First-principles data

formula, symmetry, case, method, remark, result
WMo3N2, Imm2, +3% biaxial strain in the (001) plane, GGA-PBEsol, -, a-axis lattice constant 4.306 Å; b 4.334 Å; lattice parameter c 7.763 Å; theoretical density 11.45 g cm⁻³; mean nearest-neighbour distance 2.060 Å; shortest W–neighbor distance in the first coordination shell 2.051 Å
TiSeTe, -, sheet, r²SCAN, -, ionization potential 5.79 eV
high quartz (O₂Si), -, -0.5% strain applied along the [112̄0] axis, Tersoff (force field), -, E_strained − E_unstrained 0.096 meV per atom; uniaxial tensile stress (negative in compression) -0.429 GPa
Sb₃ScSeTe₂, R3m, -, PET-OMat-S (machine-learned potential), doubtful: it relaxed to a cell whose proportions differ from the given one's by over 8%, volume per atom 29.2 Å³/atom
NiSiTa, F4̄3m, -, r²SCAN, -, volume per atom 14.9 Å³/atom
As₃In₆PSb₂, P3m1, -, GGA-PBE, -, volume per atom 31.0 Å³/atom
RbKAu2, Fm-3m, at 3 GPa, optB88-vdW, -, theoretical VBM–CBM gap 0.00 eV
AlB₃N₄, Amm2, -, DFT-LDA, doubtful, orientationally averaged effective hole mass (harmonic average) 1.337 m_0